Computed values

monoclinic ordered In0.4Ga0.6P0.4As0.6 (space group Cm) was studied in LAK (remark: doubtful: it includes the strain energy of another functional's geometry), where its mixing energy relative to Ga5P2As3 and In5P2As3 in the Imm2 structure equals 20.31 meV atom⁻¹.